DFT results

With r2SCAN on r2SCAN+rVV10 geometries, we obtain for a C atom (bonded to 3 H and Al) of intact adsorbed AlMe2Cl on distorted cubic TaN(100) without adsorbates (adsorption density 0.65 nm⁻²) (remark: the thin slab distorts; the surface is metastable, as it has a lower form; the hole is probably overscreened in this small cell) a Bader charge of C with the core hole (hole charge included) of -1.38 e and an increase in the adsorbate's Bader electron population with the core hole (an overestimate of the charge transfer) of 0.36.